First-principles data

[r2SCAN] monoclinic Pt₃ZnSi₅ (#15): Drude plasma energy ħΩ_p = 5.01 eV, root mean square (RMS) electron velocity on the Fermi surface = 8.01 ×10⁵ m/s, figure of merit ρ0λ = 17.1 ×10⁻¹⁶ Ω m², smallest principal plasma frequency = 4.62 eV, maximum Drude plasma frequency = 5.26 eV, ρ × λ (best axis) = 15.3 ×10⁻¹⁶ Ω m²